Compound, Space group, System, Theory, Remark, Result, lab value
In₂AlP₂As, "I-4m2, No. 119", (001)-plane biaxial strain: +0.8%, r²SCAN, -, lowest zone-center optical phonon frequency (negative if imaginary) 60.14 cm-1; lattice thermal conductivity (κ_xx + κ_yy + κ_zz)/3 at 300 K 22.18 W m-1 K-1; lattice thermal conductivity perpendicular to the c axis at 300 K 25.76 W m-1 K-1; Tr(κ_L)/3 at 300 K with zero isotopic mass variance 22.22 W m-1 K-1, -
tetragonal lanthanum vanadate, "I4₁/amd, No. 141", -, HSE06+BSE, doubtful, ground-state direct-exciton binding energy 1.071 eV; lowest bright exciton energy 3.954 eV; real part of the complex refractive index at 589 nm with excitonic effects 2.113, -
γ-indium monoselenide, -, (0001)-plane biaxial strain: +2.4%, r²SCANh, -, computed VBM–CBM gap 0.75 eV, "unstrained InSe (γ, R3m): band gap 1.25 eV (single crystal, 298 K, PL peak energy, exfoliated multilayer flake about 20 nm thick, photoluminescence)"
PbTiS₂Se₂, "P3m1, No. 156", lattice parameters set to SnTiS₂Se₂ values, r²SCAN+rVV10, without LO-TO splitting, ω_max(Γ) 328 cm-1, -